| Compound | System | Functional | Wiberg index of the magnesium–water bond |
|---|---|---|---|
| aqueous [Mg(H2O)6]²⁺ ion | octahedral, S = 0 | ωB97M-V/SMD//B3LYP-D4 with no outer waters | 0.09 |